Compound  Symmetry  Case  Method  Remark  Result
α-Al2O3  R-3c  C on Al's site next to Ca on Al's site, charge +1, spin 1/2, about C1 symmetry, nucleus: Al with 6 O at 1.84 to 1.97 Å, 3.85 Å from the atom with the most spin  HSE  a lower, rearranged state exists; the sign means little, as η is near 1  quadrupole coupling eQVzz/h of ²⁷Al 2.00 MHz; field-gradient asymmetry η 0.91
AlN  -  Ca-Ca pair (CaAl–CaAl), charge +1, spin 3/2, about C1 symmetry, nucleus: Al with 4 N at 1.85 to 1.90 Å, 3.54 Å from the atom with the most spin  r2SCAN on HSE06 geometries  the ground state is unsure; the sign means little, as η is near 1  quadrupole coupling eQVzz/h of ²⁷Al 5.67 MHz